DFT results

Within r2SCAN meta-GGA, orthorhombic RhCuGe2 [Pmc2_1, #26] is found to have a formation energy from the elements of -0.23 eV atom⁻¹.

Within r2SCAN meta-GGA, hexagonal Ir9In5B4 [P-62m, #189] is found to have a formation energy from the elements of -0.29 eV atom⁻¹.

Within r2SCAN meta-GGA, cubic Ta3Cu3N [Fd-3m, #227] is found to have a formation energy from the elements of -0.41 eV atom⁻¹.

monoclinic Pd2Cu2AgAu2 [C2/m, #12] was studied in r2SCAN meta-GGA, where its formation energy from the elements equals -0.10 eV atom⁻¹.

Within r2SCAN meta-GGA, tetragonal Hf5RuRh4 [P4/mmm, #123] is found to have a formation energy from the elements of -0.87 eV atom⁻¹.

Within r2SCAN meta-GGA, Mg4RhAg3 [P4/mmm] is found to have a formation energy from the elements of -0.29 eV atom⁻¹.

Within r2SCAN meta-GGA, trigonal BaRhRuO6 [P312, #149] is found to have a formation energy from the elements of -1.51 eV atom⁻¹.

Within r2SCAN meta-GGA, tetragonal La2Rh3IrGe4 [P-4m2, #115] is found to have a formation energy from the elements of -0.92 eV atom⁻¹.

Within r2SCAN meta-GGA, orthorhombic CaRu2 [Cmcm, #63] is found to have a formation energy from the elements of 0.07 eV atom⁻¹.

Within r2SCAN meta-GGA, rhombohedral Cs8Ga11Cl [R-3c, #167] is found to have a formation energy from the elements of -0.44 eV atom⁻¹.

Within r2SCAN+rVV10, C13H13BrO3 [Cc] is found to have a formation energy from the elements of -0.18 eV atom⁻¹.

trigonal CsPuSnI6 [P312, #149] was studied in r2SCAN+rVV10, where its formation energy from the elements equals -1.18 eV atom⁻¹.